Formula  System  Functional  Remark  Result
clean W(110)  reaction [C6H5S]* + HfCl4 → Cl* + [C6H5S]HfCl3* at a full inhibitor layer of benzenethiol (bound by PhSH → C6H5S* + ½ H2; 2.0 per nm²), less one molecule per cell,, 1.48 nm² cell  r2SCAN+rVV10  -  Bader charge of the reacting W atom at the transition state 0.16 e; Bader charge of the reacting S atom at the transition state -0.60 e; Bader charge of the reacting Hf atom at the transition state 2.09 e; Bader charge of the reacting Cl atom at the transition state -0.67 e
clean Cu(111)  reaction RuO4 → RuO3* + O* at a full inhibitor layer of butyltrihydroxysilane (bound by Si(nBu)(OH)3 → SiC4H11O3* + ½ H2; 5.4 per nm²), less one molecule per cell,, 1.48 nm² cell  r2SCAN+rVV10  the inhibitors move aside, over an unknown barrier; the reference layer relaxed to a lower form  Bader charge of the reacting Ru atom at the transition state 1.70 e; Bader charge of the reacting O atom at the transition state -1.12 e
amorphous MoO3 with 4.1 × 10¹⁴ OH/cm² (model of Mo native oxide)  bis(ethylcyclopentadienyl)ruthenium adsorbed on a full inhibitor layer of butylphosphonic acid (bound by BuPO3H2 + OH* → PC4H10O3* + H2O; 3.4 per nm²), 1.46 nm² cell  transition-state theory on rev-vdW-DF2//r2SCAN+rVV10  not checked against measurements; one patch of a glass that a learned potential made; with estimated vibrations  log10 of the rate constant of molecular desorption in s⁻¹ (150 °C) 12.4
a-HfO2 with a surface OH coverage of 6.7 per nm²  reaction SiMe2(nOct)(NMe2) → SiMe2(nOct)* + NMe2* (SiMe2(nOct)(NMe2) = (dimethylamino)dimethyl(octyl)silane), 2.39 nm² cell  rev-vdW-DF2//r2SCAN+rVV10  r2SCAN+rVV10 missed its lab check on barriers; includes a rearrangement of the surface; one patch of a glass that a learned potential made  activation barrier (from the adsorbed state) 1.54 eV